{"formula": "tetragonal ordered Ba0.5Sr0.5Te0.25Se0.75", "sg": "P4/mmm", "case": "(1,1) superlattice", "xc": "revTPSS", "mh* (harmonic average over directions) [m_0]": 0.443}
{"formula": "tetragonal Ta2ScLaO8", "sg": "I-4", "xc": "PBEsol", "mh* (harmonic average over directions) [m_0]": 1.729}
{"formula": "monoclinic ordered Sn0.5Ge0.5S0.25Se0.25Te0.5", "sg": "Pm", "case": "(2,2) superlattice", "xc": "r²SCAN+rVV10", "mh* (harmonic average over directions) [m_0]": 0.212}
{"formula": "GaP (gallium phosphide)", "xc": "PBE", "mh* (harmonic average over directions) [m_0]": 0.215, "experiment": "hole mass = 0.5 m_e (mean value)"}
{"formula": "tetragonal ordered ZnS0.5Te0.5", "sg": "P-4m2", "xc": "LAK", "mh* (harmonic average over directions) [m_0]": 0.314}
{"formula": "tetragonal TaN (tantalum nitride)", "sg": "I4_1md", "xc": "PBEsol", "mh* (harmonic average over directions) [m_0]": 0.173}
{"formula": "tetragonal ordered Ba0.5Sr0.5ZrO3", "sg": "P4/mmm", "xc": "PBE", "remark": "doubtful", "mh* (harmonic average over directions) [m_0]": 1.261}
{"formula": "trigonal ordered Zn0.5Cd0.5Te", "sg": "P3m1", "case": "(1,1) superlattice", "xc": "LDA", "mh* (harmonic average over directions) [m_0]": 0.121}